Simulation summary

compound & symmetry & system & functional & work function [eV] \\
\hline
Th5Ge4Se & Immm & (011) surface & r2SCAN+rVV10 & 3.41 \\